First-principles data

Hg₂CdBeTe₄ (No. 82) by HSE06 => formation energy referenced to the I-42m phases of BeCd₃Te₄ and BeHg₃Te₄ 1.086 meV per atom